First-principles data

Crystal	Case	Theory	Remark	Result
an O vacancy with added F near the interface of Al2SiO5 on GaN(0001)	0.8 Å into the amorphous Al2SiO5 from interface 1, the Ga face, (0001), of GaN against Al2SiO5	DFT-r2SCAN	one site in one model; shallow levels aren't counted	stable charge across the gap of GaN 1 e
Sb on Ta's site in amorphous Ni50Ta50	mean over sites	DFT-r2SCAN	a learned potential made the glass	Bader charge of Sb -0.53 e; Bader volume of Sb 20.0 Å³; magnetic moment of Sb 0 μB; distance from Sb to its nearest atom 2.45 Å